Calculated properties

With r2SCAN+rVV10, we obtain for the band of the Si-O stretch of O bonded to Hf and Si (mixed with the Hf-O stretch of O bonded to Hf and Si; one mode per cell) at the reacting site after the step O-HfCl(OH)2* + H2O → O-Hf(OH)3* + HCl (earlier: HfCl4 binds at O-H and loses Cl as HCl, then H2O replaces the grafted group's Cl with OH, releasing HCl (twice)) on α-cristobalite SiO2(101) with 4.9 single silanols per nm² (1.6 nm² cell) (remark: not checked against measurements; the product may have lower forms) an infrared intensity (per cell, field normal to the surface) of 350 km/mol.
With r2SCAN+rVV10, we obtain for the band of the O-H stretch of weakly hydrogen-bonded OH bonded to two Hf (one mode per cell) at the reacting site after the step O-H* + O-HfCl3* → (O)2HfCl2* + HCl (earlier: HfCl4 binds at O-H and loses Cl as HCl) on amorphous HfO2 surface with 6.7 OH groups per nm² (computational cell 1.2 nm² in area) (remark: not checked against measurements; one small patch, and a learned potential made the glass; the product may have lower forms) an infrared intensity (per cell, field normal to the surface) of 76 km/mol.
With rev-vdW-DF2, we obtain for the band of the symmetric C-H stretch of CH3 bonded to Sn (2 modes per cell) at the reacting site after the step O-SnMe3* + H2O → O-SnMe2(OH)* + CH4 (earlier: SnMe4 binds at O-H and loses Me as CH4) on amorphous InGaZnO4 with 6.9 OH per nm² (1.2 nm² cell) (remark: not checked against measurements; one small patch, and a learned potential made the glass; the product may have lower forms) an infrared intensity (per cell, field normal to the surface) of 3.3 km/mol.
Calculations on the band of the antisymmetric C-H stretch of CH3 bonded to N (the 2nd highest in wavenumber of 3 such; 7 modes per cell) at the reacting site after the step Ta(NMe2)5 → Ta(NMe2)4* + NMe2* on bare Ru(0001) surface (computational cell 1.0 nm² in area) with GGA-PBEsol (remark: not checked against measurements; another conformer than in r2SCAN+rVV10; the product may have lower forms) yield an infrared intensity (per cell, field normal to the surface) of 41 km/mol.
Calculations on the band of the antisymmetric N-H stretch of weakly hydrogen-bonded NH2 bonded to Si (5 modes per cell) at the reacting site before the step N-MoF5* + NH3 → N-MoF4(NH2)* + HF (earlier: MoF6 binds at N-H and loses F as HF; one surface proton had also moved) on β-Si3N4(0001) surface terminated with 6.0 NH2 and 6.0 NH per nm² (computational cell 1.5 nm² in area) with GGA-PBEsol (remark: not checked against measurements; rough, from few k-points) yield an infrared intensity (per cell, summed over both in-plane directions) of 480 km/mol.
Calculations on the band of the C-C stretch of CH bonded to two C and Hf (mixed with the bend of CH bonded to two C and Hf; the higher in wavenumber of 2 such; 2 modes per cell) at the reacting site after the step HfCp(NMe2)3 → Hf(C5H5)(NMe2)2* + NMe2* on clean Si(100)-p(2×2) with buckled dimers (computational cell 1.2 nm² in area) with GGA-PBEsol (remark: not checked against measurements; the product may have lower forms) yield an infrared intensity (per cell, field normal to the surface) of 0.5 km/mol.